DFT results

At the GGA-PBE level, ZrSnSi2SO7 (Cm) shows a hole effective mass m_h* harmonically averaged over directions of 1.382 m_e and an energy of mixing ΔE_mix (reference states: Zr2Si2SO7 and Sn2Si2SO7, both in space group Cm) of -28.81 meV per atom.